Calculated properties

In2Al2SSe3 (Cm) by rMS-RPBEl -> harmonic average of the effective mass of holes over crystal directions 0.518 m0